Simulation summary

* O2 adsorption complex on clean Ta(110), coverage 0.81 per nm², reacted: split into 2 × O (on Ta), 1 O-O bond opened: vdW-DF2 minimum O-Ta distance between adsorbate O and surface Ta 2.07 Å